FeRu [P4/mmm, #123], (110) facet, film 7.3 angstroms in thickness; RPBE (remark: doubtful); density of states N(E) averaged over approximately EF ± 0.2 eV: 1.581 states/eV per atom
CoMnNiPt, (110)-oriented film, roughly 8 angstroms thick, using the ordered phase's crystallographic axes, outermost manganese atoms replaced by iron; DFT (PBEsol); density of states N(E) averaged over approximately EF ± 0.2 eV: 1.028 states/eV per atom; spin polarization near the Fermi level: -44.04 %; largest local magnetic moment (spin contribution): 3.074 μ_B
FePt, (110)-oriented film, approx. thickness 8 Å, Mn instead of the outermost Fe; DFT (PBEsol); density of states N(E) averaged over approximately EF ± 0.2 eV: 0.866 states/eV per atom; spin polarization near the Fermi level: -28.52 %; largest local magnetic moment (spin contribution): 3.904 μ_B
Mo2Ta2W [C2/m, #12], (100) facet, film 19.6 angstroms in thickness; DFT (PBEsol); density of states N(E) averaged over approximately EF ± 0.2 eV: 0.657 states/eV per atom